Simulation summary

[r²SCAN+rVV10 with HSE06 band edges] Mo2N(001) [I41/amd]/ZnGa2Te4(100) [I-4] contact (remark: this method failed a lab check: a barrier's change between two metals on one substrate): electron barrier = 0.991 eV, hole barrier = 0.548 eV